DFT results

SiF₃–OSiH₃ + H₃O⁺(aq) (Si–O acid hydrolysis, SiO₂ cluster model), 1 further explicit water, etchant at 1 mol/L, associative path by r2SCAN-D4/SMD//B3LYP-D4 (remark: this method missed its lab check; with so few waters the separated reactants lie too high, so the etchant seems too reactive) -> ΔG of the reactant complex vs. separated reactants (25 °C) 32.6 kJ/mol, ΔG of TS1 for Si-O bond formation at 25 °C with respect to the separate reactants 85.4 kJ/mol, G(first intermediate, adduct) − G(separated reactants) at 25 °C 77.5 kJ/mol, Gibbs free energy of TS2 (2 H transfers) relative to the separated reactants at 25 °C 108.2 kJ/mol, product-complex free energy at 25 °C, referenced to the free reactants 61.4 kJ/mol
aqueous HF-assisted peracetic acid oxidation of the Ge-H bond of Ge(SiH₃)₃-H, a cluster model for SiGe, 3 further explicit waters, etchant at 1 mol/L, its parts already together, one-step oxidation by PBE0-D3(BJ)/SMD//B3LYP-D4 (remark: this method missed its lab check) -> ΔG of the reactant complex vs. separated reactants (25 °C) 21.5 kJ/mol, Gibbs energy at 25 °C of the activated complex (forming Ge···O and H···O, breaking Ge···H and O···O) minus that of the isolated reactants 97.6 kJ/mol, product-complex free energy at 25 °C, referenced to the free reactants -336.0 kJ/mol
the aqueous cleavage of the Si-Si bond of SiF-Si at a corner of a ten-atom cage cut from silicon and capped with H, as on a (111) face (a cluster model of silicon) by HF2⁻ with NH4⁺, 3 further explicit waters, etchant at 1 mol/L, its parts already together, associative path by LC-ωPBE-D3(BJ)/SMD//B3LYP-D4 (remark: this method missed its lab check) -> ΔG of the reactant complex vs. separated reactants (25 °C) 24.1 kJ/mol, ΔG‡(TS1) vs. separated reactants (Si–F formation + H transfer, 25 °C) 60.7 kJ/mol, G(first intermediate, adduct) − G(separated reactants) at 25 °C 45.1 kJ/mol, G(INT2) − G(separated reactants) at 25 °C (bond broken, new group on the center) 98.4 kJ/mol, Gibbs energy ΔG of transition state 3 (involving 2 hydrogen transfers) at 25 °C referenced to the reactants at infinite separation 98.4 kJ/mol, product-complex free energy at 25 °C, referenced to the free reactants -63.3 kJ/mol
aqueous-phase scission of the Si-O linkage by HF₂⁻ in the Si(CH₃)₂(OH)-OSi(OH)₃ cluster representing an organosilicate low-κ dielectric, 3 further explicit waters, etchant at 1 mol/L, associative path by r2SCAN-D4/SMD//B3LYP-D4 (remark: this method missed its lab check) -> ΔG of the reactant complex vs. separated reactants (25 °C) -8.2 kJ/mol, ΔG of TS1 for Si-F bond formation at 25 °C with respect to the separate reactants 56.8 kJ/mol, Gibbs free energy of the intermediate (adduct) relative to the separated reactants at 25 °C 46.4 kJ/mol, product-complex free energy at 25 °C, referenced to the free reactants -4.9 kJ/mol